DFT results

triclinic MnAc2O2Se2 (#2) / TASK / largest local magnetic moment (spin contribution) 4.544 Bohr magnetons
orthorhombic PdRb2SSe (#44), neutral Pd-site vacancy, 35-site supercell / mTASK / largest local magnetic moment (spin contribution) 0.306 Bohr magnetons
CaV2O5 (P21/m) / r²SCAN+rVV10 / largest local magnetic moment (spin contribution) 0.757 Bohr magnetons
HfCrS2Te2 (P2/m), sheet, 2 layers / HSE06 hybrid DFT / largest local magnetic moment (spin contribution) 3.029 Bohr magnetons
cubic CrInCs2Br6 (#225) / DFT (PBEsol) (remark: not the ground state) / largest local magnetic moment (spin contribution) 2.918 Bohr magnetons
RbBrF2 (P63/mmc), Te substituting for Br, 1 in 8 / r2SCAN meta-GGA (remark: doubtful: two programs disagree under PBEsol) / largest local magnetic moment (spin contribution) 0.463 Bohr magnetons
monoclinic CoMn2O6 (#12), ultrathin sheet, N = 2 layers / HSEsol (remark: not the ground state) / largest local magnetic moment (spin contribution) 2.805 Bohr magnetons
CsNiCl3-type rubidium cobalt trichloride, (11-20)-oriented surface, film thickness 6.9 Å / r2SCAN meta-GGA / largest local magnetic moment (spin contribution) 2.615 Bohr magnetons
tetragonal AlAu2Ti (#123), (110)-oriented surface, film thickness 6.5 Å / MS0 / largest local magnetic moment (spin contribution) 1.128 Bohr magnetons
KCeSiS4 (P21) / r2SCAN meta-GGA / largest local magnetic moment (spin contribution) 0.991 Bohr magnetons
orthorhombic MnIn2TeO8 (#65), (010)-oriented surface, film thickness 10.4 Å / DFT (PBEsol) / largest local magnetic moment (spin contribution) 2.521 Bohr magnetons
rhombohedral NiCoY2O6 (#148) / AK13 / largest local magnetic moment (spin contribution) 1.483 Bohr magnetons